Calculated properties

| Crystal | Space group | System | Functional | Remark | Result |
|---|---|---|---|---|---|
| H-covered Si(001)-2×1 | - | band of the wag of BH2 bonded to Ge and Si (one mode per cell) at the reacting site after the step BH3(g) + H* → BH2* + H2(g) (at a surface Ge atom next to Si), 2.4 nm² cell | rev-vdW-DF2 | not checked against measurements; the product may have lower forms | out-of-plane IR intensity per cell 1.6 km/mol |
| bare W(110) surface | - | Mo(C6H6)2 adsorbed on a full inhibitor layer of (dimethylamino)trimethylsilane (bound by SiMe3(NMe2) → SiC5H14N* + ½ H2; 2.0 per nm²), less one molecule per cell,, supercell area of 1.48 nm² | optB88-vdW//r2SCAN+rVV10 | not checked against measurements; a structure isn't fully relaxed | molecular ΔE$_{ads}$ (negative for binding) -2.75 eV |
| non-crystalline SiO$_2$ carrying 4.1 OH per nm² of surface | - | N atom (in C5H15N2Si; bonded to 2 C and Si; accepting an H bond from O) of the adsorbed product of the step O-H* + SiMe2(NMe2)2 → O-SiMe(NMe2)2* + CH4, surface coverage 0.69 nm⁻² | r2SCAN+rVV10 | one small patch, and a learned potential made the glass; the surface is metastable, as it has a lower form; the product may have lower forms | r(N-C) 1.47 Å; r(N-Si) 1.76 Å; H···A hydrogen-bond length (accepted from O) 1.75 Å; height above the topmost non-hydrogen atom of the adsorbate-free surface 1.2 Å |
| unsupported 6-cation-layer ZrO$_2$ (100) slab cleaved from the antipolar Pbca phase | - | Miller indices refer to a 10.1 × 5.3 × 5.1 Å cell, 1×2 supercell, clean surfaces | HSE06 on r2SCAN+rVV10 geometries | not checked against measurements; the k-mesh can miss a band edge | ionisation energy (mean of both faces) 8.11 eV; mean electron affinity of the two faces 2.94 eV; computed energy band gap (counting any surface states) 5.2 eV |
| L21 Ru$_2$NbAl | - | Fuchs–Sondheimer p = 0, no grain-boundary scattering, averaged over orientations | RPBE + a Boltzmann size-effect model | not checked against measurements; its bulk resistivity comes from a calculation that missed its lab check; it has a gap in HSE06, so may be no metal | electrical resistivity at T = 295 K for a square cross-section interconnect line with 5 nm width 276 micro-ohm cm; electrical resistivity at T = 295 K for a square cross-section interconnect line with 10 nm width 158 micro-ohm cm; electrical resistivity at T = 295 K for a square cross-section interconnect line with 20 nm width 97.4 micro-ohm cm; electrical resistivity at T = 295 K for a square cross-section interconnect line with 50 nm width 60.2 micro-ohm cm |
| non-crystalline SiOCN with 11 atom % H (represented by Si$_{40}$O$_{40}$N$_{18}$C$_{10}$H$_{14}$) | - | reaction Si-O + H2 → Si-H + H-O of one molecule with one Si-O bond, one bond chosen for a low TS, 1.67 Å long, coordination 3 O + 1 C at the attacked Si and 2 Si at the leaving O, angle at that O 158° | PBE0-D3(BJ) on r2SCAN+rVV10 geometries | the same calculation in r2SCAN+rVV10 missed its lab check on reaction energies; the glass is a bond-switching model | energy of reaction from the separated gas molecule and glass, negative when energetically favored 0.73 eV |
| a-InGaZnO$_4$ | - | In atom (bonded to 5 O; to 6 O without the defect; 2.20 Å from the defect) at an O vacancy (charge +2; the missing O was bonded to 1 In and 3 Zn; nearest metals Zn at 2.2 Å, In at 2.2 Å, Zn at 2.4 Å, Zn at 2.5 Å and Zn at 3.3 Å) | r2SCAN | such values missed their lab check, which had only other elements; a learned potential made the glass; the sign means little, as η is near 1 | C_Q (e²qQ/h) of ¹¹⁵In 146 MHz; EFG asymmetry parameter η 0.90 |
| otherwise clean Si(001)-2×1, with one Ga atom in the nearest like top site that isn't bonded to the site | - | reaction H* + H* → H2(g) (recombinative desorption) at neighbouring atoms of two dimers in one row (Si-H and Si-H), 2.36 nm² cell | RPBE//r2SCAN+rVV10 | r2SCAN+rVV10 missed its lab check on barriers; a bare dimer is flat rather than buckled in some state | E$_{act}$ 2.04 eV; E$_b$,rev referenced to the adsorbed products 0.10 eV |
| fluorinated α-Al2O3(0001), with 5.1 terminal F and 5.1 bridging F per nm² | - | - | PBEsol ΔSCF on r2SCAN+rVV10 geometries | its lab check passed, but had no case like this | binding energy E$_b$ of the 1s level of interior oxygen approximately 6 Å deep (with respect to the vacuum level, aligned to one measured peak) 539.44 eV |
| gas-phase reaction BH2N(C(CH3)(NCH3))(CH3) → BH2N(C(CH3)(N))(CH3) + CH3 | - | - | r2SCAN+rVV10//PBE0-D3(BJ) | not checked against measurements | reaction enthalpy Δ$_r$H at T = 298 K 295.0 kJ/mol |
| hcp Ru(0001) / C49 ZrSi2(001) junction | - | from bottom to top, interface supercell of 17:4 surface cells, strain no more than 1.9%, close-packed rows 11° off those of the crystal before | PBEsol + Landauer transport | the same calculation in r2SCAN missed its lab check on sharp joins of pure metals; an idealized interface; may not be converged | AR 3.60 fΩ m²; average electron reflection coefficient, incident from the bottom Ru 88.6 %; mean electron reflection probability, upper ZrSi$_2$ side 49.0 %; area-normalized Landauer conductance 0.1909 ×10¹⁵ S/m² |
| Ru(0001)-(2×2)-O surface (0.25 ML, hcp sites) | - | reaction N2H4 → NHNH2* + H* (dissociative adsorption), surface supercell of 1.01 nm² | RPBE//r2SCAN+rVV10 | not checked against measurements | adsorption energy before reaction, E(adsorbed) − E(separated) -0.85 eV; energy change on going from the separated reactants to the product -0.30 eV; best-site reaction energy, separated reactants to product (best of the sites found) -0.93 eV |
| Si-terminated Mo$_3$Si(110) with one Mo atom 4.1 Å below the surface replaced by Sb | - | - | rev-vdW-DF2 | this method missed its lab check on pure metals | ΔE$_{sub}$ (Sb from SbH$_3$(g) − 3/2 H$_2$(g), Mo to Mo(s)) 1.57 eV |
| SiC | P6$_3$mc | 4H phase, sheared along [$\bar{1}$$\bar{1}$23] on (11$\bar{2}$2), remaining stresses zero | RPBE | the same calculation in r2SCAN missed its lab check | theoretical strength in shear τ$_{th}$ (first local maximum of the Cauchy stress) 30.8 GPa |
| surface step Ir(C$_2$H$_5$)(CO)$_3$* + H* → Ir(CO)$_3$* + C$_2$H$_6$* on the Al/Ir-terminated (110) face of IrAl | - | - | RPBE//rev-vdW-DF2 | this method puts whole depositions too far uphill | reaction energy E$_{rxn}$, non-interacting separate adsorbates -0.43 eV |
| addition of HF to [HfF(OH)(H$_2$O)$_5$]²⁺ to form [HfF$_2$(H$_2$O)$_6$]²⁺ in aqueous solution | - | - | ωB97M-V/SMD//B3LYP-D4 with 12 explicit outer waters | not checked against measurements, and ωB97M-V/SMD's mean absolute error on binding constants is 1.8 log units | logarithmic equilibrium constant log K at 25 °C 4.8; ΔG° of reaction at 25 °C -27.6 kJ/mol |
| amorphous In-Zn oxide (In:Zn = 1:5) | - | Zn atom (bonded to 4 O at 1.93 to 2.00 Å) (the higher in coupling of 2 such), defect-free, quenched sample 2 | HSE06 on r2SCAN geometries | such values missed their lab check; a learned potential made the glass | C_Q(⁶⁷Zn) 15.4 MHz |
| amorphous Ga-Zn mixed oxide with a molar Ga-to-Zn ratio of 2:1 | - | O vacancy (charge +1; the missing O was bonded to 3 Ga; nearest metals Ga at 1.8 Å, Ga at 1.8 Å, Ga at 2.6 Å, Ga at 3.5 Å and Ga at 3.5 Å) | HSE06 | not checked against measurements; a learned potential made the glass | energy measured from the midpoint of the two neighbouring charge states' energies (never thermodynamically stable if positive) 1.01 eV |
| hydroxylated m-HfO$_2$(001) with 7.6 bridging OH groups per nm² | - | reaction O-Hf(NEtMe)3* + H2O → O-Hf(NEtMe)2(OH)* + HNEtMe (co-reactant's ligand exchange; following O-H* + Hf(NEtMe)4 → O-Hf(NEtMe)3* + HNEtMe; the grafted Hf is bonded to two O and one OH of the surface), surface supercell of 1.06 nm² | ωB97M-V//r2SCAN+rVV10 | r2SCAN+rVV10 missed its lab check on barriers; a higher saddle may lie on the way; the barrier may be largely the molecule's release from another site | energy barrier measured from the adsorbed state 0.95 eV; E$_{TS}$ − E(separated reactants) -0.03 eV; E$_b$,rev referenced to the adsorbed products 1.17 eV |
| O_i at an asymmetric Σ27 GB in bcc Mo ((1 $\bar{4}$ 1)/($\bar{1}$1 $\bar{4}$ 5), 35.4°) | - | ML-potential energy ranking 36 of 87 (1 = lowest energy), solute loading 0.79 atoms per nm² | PBEsol | not checked against measurements | impurity segregation energy from the most stable site in the molybdenum bulk (negative if the impurity is bound) -1.40 eV |
| H$_2$O* + I* -> HI* + OH* on Ir (111) | - | - | rev-vdW-DF2 | not checked against measurements | reaction energy E$_{rxn}$, non-interacting separate adsorbates 2.02 eV |
| amorphous In-Ga-Zn oxide (In:Ga:Zn = 1:1:4) | - | O atom (bonded to 1 In, 1 Ga and 1 Zn; 2.89 Å from the defect) at an O vacancy (charge 0; the missing O was bonded to 2 Ga and 1 Zn; nearest metals Ga at 1.4 Å, Ga at 1.6 Å, Zn at 1.7 Å, Ga at 3.1 Å and Ga at 3.5 Å) | r2SCAN | not checked against measurements; a learned potential made the glass; with the core hole its sign may differ | initial-state contribution to the O 1s binding energy shift from the average over O atoms in the defect-free film -0.35 eV; ΔE$_B$(O 1s, initial state) with respect to the same site in the defect-free cell 0.08 eV |
| bare NiAl(110) | - | surface Al atom (bonded to 6 Ni and 3 Al, and to N of the adsorbate; 0.2 Å above the adsorbate-free surface's top heavy atom) beside intact adsorbed SiH3(NEt2), coverage 1.08 per nm² | RPBE ΔSCF on r2SCAN+rVV10 geometries | its lab check passed, but had no case like this; its calibration, in a metal, may not carry over | Al 2p3/2 binding energy (referenced to the Fermi level, calibrated to one measured line) 72.91 eV |
| isolated neutral Si–K atom pair | - | lowest-energy state found, with respect to the isolated atoms | scalar-relativistic PBE0 | not checked against measurements | interaction energy ΔE$_{int}$ at 0.45 Å 883.8 eV; interaction energy ΔE$_{int}$ at 0.5 Å 657.1 eV; interaction energy ΔE$_{int}$ at 0.6 Å 391.8 eV; interaction energy ΔE$_{int}$ at 0.7 Å 254.2 eV; interaction energy ΔE$_{int}$ at 0.8 Å 175.0 eV; interaction energy ΔE$_{int}$ at 0.9 Å 121.7 eV |
| β-Si$_3$N$_4$(0001) slab terminated by 6.0 NH$_2$ and 6.0 NH per square nanometer of surface | - | N atom (in CH5GaN; bonded to 2 H and Ga; accepting 2 H bonds from N, donating an H bond to N) of the adsorbed product of the step N-GaMe2* + NH3 → N-GaMe(NH2)* + CH4 (earlier: GaMe3 binds at N-H and loses Me as CH4), surface coverage 0.67 nm⁻² | r2SCAN+rVV10 | the product may have lower forms | minimum N–H bond length 1.01 Å; maximum bond distance r$_{max}$(N–H) 1.02 Å; r(N-Ga) 1.88 Å; shortest H···acceptor distance among hydrogen bonds accepted from N 1.99 Å; d(H···N) of the donated H-bond 1.95 Å; height above the topmost non-hydrogen atom of the adsorbate-free surface 0.8 Å |
| zinc blende GaN doped with 45.8% Sc on the cation sites | - | stress-free, Ga$_{26}$Sc$_{22}$N$_{48}$ SQS supercell, one configuration | r2SCAN | not checked against measurements | total energy difference with respect to the wurtzite phase 80.5 meV per formula unit |
| monoclinic (P21/c) HfO2 with Ce on 12.5% of the cation sites | - | stress-free, one quasi-random Hf28Ce4O64 cell | PBEsol | - | average low-frequency dielectric constant at constant strain 20.1; smallest principal value of ε$_r$^S (static) 17.1; intermediate principal static dielectric constant at constant strain 20.5; largest principal low-frequency dielectric constant, clamped (fixed strain) 22.7 |
| Al-doped rutile TiO$_2$ with 2 Al replacing Ti and 1 O vacancy per 16 formula units | - | lowest arrangement found, (001) film at -1% biaxial strain, space group Fmm2 | LDA | not checked against measurements; the rutile cell can't hold a distortion that may lower it | computed energy band gap 1.9 eV |
| LuOs$_3$B$_2$ | P6/mmm | after r2SCAN structural relaxation | PBEsol | - | ρλ along the a axis at constant λ 14.5 ×10⁻¹⁶ Ω m²; (ρ₀λ)_c, constant mean free path 9.53 ×10⁻¹⁶ Ω m²; ratio λ/⟨σ⟩ of mean free path to direction-averaged conductivity (constant λ) 12.4 ×10⁻¹⁶ Ω m² |
| rutile TiO$_2$ | - | $\mathrm{F_{O}}$, charge 0, spin 1/2, about Cs symmetry, nucleus: O with 3 Ti at 1.88 to 1.98 Å, 1.98 Å from the atom with the most spin | DD-PBE0 on HSE06 geometries | the sign means little, as η is near 1 | electric quadrupole interaction constant eQV_zz/h of O-17 1.09 MHz |
| S on the Al sublattice at the Σ7 (321)[$\bar{1}$11] symmetric tilt GB of CsCl-ordered RuAl | - | replacing Al at the most compressed boundary site, coverage of one solute atom per 1.00 nm² | r2SCAN | not checked against measurements | energy change on moving the solute from a substitutional site in bulk RuAl to the segregation site -0.90 eV |
| Ge(100)-(2×1), with one H on each dimer atom | - | reaction GeCl4 → GeCl3* + Cl*, 1.28 nm² cell, gas at 10 Pa | transition-state theory on optB88-vdW//r2SCAN+rVV10 | r2SCAN+rVV10 missed its lab check on sticking probabilities; from a constrained structure, not a true saddle; the product can fall back, so it assumes a further step that takes 1 s; with estimated vibrations | log10 of the net rate per site in s⁻¹ at 150 °C, ignoring competing reactions -3.8; log10 of the net rate per site in s⁻¹ at 250 °C, ignoring competing reactions -3.7; log10 of the net rate per site in s⁻¹ at 350 °C, ignoring competing reactions -5.0; log10 of the net rate per site in s⁻¹ at 450 °C, ignoring competing reactions -5.9 |